Computed values

1. Ir8Li3ZnGe4 (I4/mmm): r2SCAN+SOC enthalpy of formation -0.2 eV/atom
2. ordered Ga0.5Al0.5Se (I4/mcm): HSE06 enthalpy of formation -0.7 eV/atom